Simulation summary

Cu2SiTe2Se [Cmc21] by r2SCAN → average volume per atom 24 Å³/atom